Computed values

Q: What does DFT-HSE06 give for AlBPSb (#156) (+2% equibiaxial strain in (0001))?
A: The calculated minimum direct band gap is 1.508 eV.